According to rev-vdW-DF2, CHCHCHCCH adsorbed on Al-terminated NiAl(100) has a closest C(ads)–Al(surf) contact of 2.09 angstrom, a longest C-H bond length in the adsorbate of 1.11 angstrom and a d_max(C-C) within the adsorbate of 1.48 angstrom.

According to rev-vdW-DF2, CH2NH on the (001) face of Al/Cu-terminated η2-CuAl in the b < c < a setting has a closest C(ads)–Al(surf) contact of 2.06 angstrom, a closest N(ads)–Al(surf) contact of 1.99 angstrom, a C-H bond length of the adsorbed species of 1.10 angstrom, a C-N bond length of the adsorbed species of 1.51 angstrom and a N-H bond length of the adsorbed species of 1.03 angstrom.

At the rev-vdW-DF2 level, HCO adsorbed on Al/Cu-terminated θ-CuAl2(101) (remark: the surface itself rearranges) shows a closest C(ads)–Al(surf) contact of 2.00 angstrom, a closest C(ads)–Cu(surf) contact of 2.06 angstrom, a closest O(ads)–Al(surf) contact of 1.83 angstrom, a C-H bond length of the adsorbed species of 1.10 angstrom and a C-O bond length of the adsorbed species of 1.51 angstrom.